First-principles data

CsPt4P (P4/mmm), (001) surface
functional: DFT (r2SCAN)
electron work function: 0.97 eV